Au6CuAl2 (Fmmm)
functional: DFT (r2SCAN)
E_f: -0.24 eV per atom

PbTiO3 (C2/c), Ge substituting for Pb (site 2 of 2), 1 in 8
functional: DFT (r2SCAN)
remark: doubtful: it includes the strain energy of another functional's geometry
substitution energy: 0.45 eV

CrIr3 (Pm-3m), Ru atom occupying a Cr lattice site (Ru_{Cr}), 1-in-8 replacement
functional: BEEF-vdW
remark: doubtful: it includes the strain energy of another functional's geometry
substitution energy: 0.87 eV

La2NiSb (Pnma)
functional: hybrid DFT (HSE06)
calculated band gap E_g: 0.00 eV